Computed values

1L-WS₂, recoil ejection of S from the surface, kick 25° from the outward normal at a random open azimuth to the S atom, which has 3 S-W bonds to the surface and is outermost, 1.39 nm² cell at 0 K
functional: r2SCAN molecular dynamics
remark: not checked against measurements
threshold energy for recoil ejection: 6.44 eV
threshold recoil energy normalized to the frozen-atom removal energy: 1.03

α-cristobalite SiO2(101) with 4.9 single silanols per nm², then modified (added HCl: 0.6 per nm²), recoil ejection of Cl from the surface, 1.63 nm² slab at 0 K, Cl launched along the outward normal from 1.59 Å below the top atom, 1 bond to substrate Si
functional: r2SCAN molecular dynamics
remark: not checked against measurements
threshold energy for recoil ejection: 6.60 eV
threshold recoil energy normalized to the frozen-atom removal energy: 1.31

O/TiN(100) at a coverage of 2.8 atoms/nm² on the initially bare surface, recoil ejection of O from the surface, outermost O coordinated to 1 Ti of the surface, kicked straight out along the normal, lateral cell area 0.71 nm², 0 K
functional: r2SCAN molecular dynamics
remark: not checked against measurements
threshold energy for recoil ejection: 7.93 eV
threshold recoil energy normalized to the frozen-atom removal energy: 1.11

fluorinated α-Al2O3(0001), with 5.1 terminal F and 5.1 bridging F per nm², recoil ejection of AlF from the surface, kick along the outward normal to the group AlF as a whole, which has 2 Al-O and 1 Al-F bonds to the surface and whose Al lies 1.61 Å below the highest atom, 1.37 nm² cell at 0 K
functional: r2SCAN molecular dynamics
remark: not checked against measurements; the threshold for a recoil of one of its atoms alone could be quite different
threshold energy for recoil ejection: 13.5 eV
threshold recoil energy normalized to the frozen-atom removal energy: 1.26

ZrO₂(-111) (monoclinic, fluorinated, 18.0 F/nm²), recoil ejection of O from the surface, primary knock-on atom O, 1.89 Å deeper than the outermost atom, 3 O–Zr bonds to the slab, directed along the normal toward vacuum, 1.33 nm² cell, 0 K
functional: r2SCAN molecular dynamics
remark: not checked against measurements
threshold energy for recoil ejection: 10.8 eV
threshold recoil energy normalized to the frozen-atom removal energy: 1.14

initially clean Cu(111) with 1.5 Cl atoms added per nm², recoil ejection of Cl from the surface, topmost Cl, bonded to 3 Cu atoms of the slab, initial velocity along the outward normal, 0.66 nm² supercell, T = 0 K
functional: r2SCAN molecular dynamics
remark: this method missed its lab check on differences between elements' cohesive energies
threshold energy for recoil ejection: 3.57 eV
threshold recoil energy normalized to the frozen-atom removal energy: 1.03

H-passivated Si(100)-2×1 (one H on every dimer atom) after H-to-F exchange at an areal density of 5.1 nm⁻², recoil ejection of F from the surface, outermost F coordinated to 1 Si of the surface, kicked straight out along the normal, lateral cell area 1.18 nm², 0 K
functional: r2SCAN molecular dynamics
remark: this method missed its lab check on differences between elements' cohesive energies
threshold energy for recoil ejection: 6.72 eV
threshold recoil energy normalized to the frozen-atom removal energy: 1.17

Si0.5Ge0.5(100)-(2×1), with one H on each dimer atom, then modified (added HCl: 1.6 per nm²), recoil ejection of GeH2 from the surface, kick along the outward normal to the group GeH2 as a whole, which has 1 Ge-Ge and 1 Ge-Si bonds to the surface and whose Ge lies 1.82 Å below the highest atom, 1.22 nm² cell at 0 K
functional: r2SCAN molecular dynamics
remark: not checked against measurements
threshold energy for recoil ejection: 5.63 eV
threshold recoil energy normalized to the frozen-atom removal energy: 1.29

initially bare monoclinic HfO2(-111), then modified (O replaced by 2 F: 5.3 per nm²), recoil ejection of HfF from the surface, kick along the outward normal to the group HfF as a whole, which has 3 Hf-O and 4 Hf-F bonds to the surface and whose Hf lies 1.86 Å below the highest atom, 1.31 nm² cell at 0 K
functional: r2SCAN molecular dynamics
remark: not checked against measurements; may be off, as the trajectory didn't conserve energy well; the threshold for a recoil of one of its atoms alone could be quite different
threshold recoil energy (at which the Hf leaves as HfF3O): 19.6 eV

diamond(111), with one H on each top C atom, recoil ejection of CH from the surface, surface-normal impulse toward the vacuum on all of CH, linked to the slab by 3 C–C bonds, its C located 1.10 Å below the uppermost atom, 0.88 nm² cell at 0 K
functional: r2SCAN molecular dynamics
remark: this method missed its lab check on differences between elements' cohesive energies; the threshold for a recoil of one of its atoms alone could be quite different
threshold energy for recoil ejection: 15.3 eV
threshold recoil energy normalized to the frozen-atom removal energy: 1.30

β-Si3N4(0001) with 6.0 Cl and 6.0 NH per nm², recoil ejection of NH from the surface, whole NH group kicked along the outward surface normal, 2 N–Si bonds to the surface, group's N atom 1.88 Å below the topmost atom, 1.50 nm² cell, 0 K
functional: r2SCAN molecular dynamics
remark: not checked against measurements; the threshold for a recoil of one of its atoms alone could be quite different
threshold energy for recoil ejection: 11.6 eV
threshold recoil energy normalized to the frozen-atom removal energy: 1.56

(110) face of germanium with one hydrogen atom bonded to each outermost atom, recoil ejection of GeH from the surface, surface-normal impulse toward the vacuum on all of GeH, linked to the slab by 3 Ge–Ge bonds, its Ge located 1.26 Å below the uppermost atom, 1.36 nm² cell at 0 K
functional: r2SCAN molecular dynamics
remark: this method missed its lab check on differences between elements' cohesive energies
threshold energy for recoil ejection: 8.60 eV
threshold recoil energy normalized to the frozen-atom removal energy: 1.41